Simulation summary

## ScAuSi (No. 62)
r²SCAN results
absorption of a small sphere in water (400 to 700 nm): 12 μm²/μm³
absorption of a small sphere in water (700 to 1350 nm): 3.4 μm²/μm³

## Rb3Ba2PaS6 (No. 12)
r2SCAN+rVV10 shifted to the HSE06 gap results
onset of direct absorption at 1 per μm: 3.62 eV
calculated onset above band gap: 0.26 eV
onset of direct absorption at 10 per μm: 3.68 eV
direct absorption at 589 nm: 0.00 per μm
efficiency of an ideal solar cell 0.5 μm thick by direct absorption: 1.0 %